Calculated properties

crystal; space group; case; functional; ¹⁷O A-tensor eigenvalue of smallest magnitude [MHz]; intermediate-magnitude principal value of the ¹⁷O hyperfine tensor [MHz]; ¹⁷O A-tensor eigenvalue of largest magnitude [MHz]; core contribution to the ¹⁷O Fermi contact term [MHz]
monoclinic zirconia; P2_1/c; defect pair of nitrogen at the oxygen position and calcium at the zirconium position (N(O)–Ca(Zr)), charge +2, spin 1/2, on the O site with 3 Zr at a mean 2.09 Å, about C1 symmetry, nucleus: O with 4 Zr at 2.11 to 2.29 Å, 2.56 Å from the atom with the most spin; HSE06 hybrid DFT; -6.08; -6.13; -14.6; 1.96
hexagonal lanthanum oxide; -; iron at the lanthanum position (Fe(La)), charge +2, spin 7/2, about Cs symmetry, nucleus: O with 1 Fe at 1.91 Å and 3 La at 2.48 to 2.62 Å, 1.91 Å from the atom with the most spin, mean of 2 alike; HSE06 hybrid DFT; -5.85; -6.45; -9.00; 3.71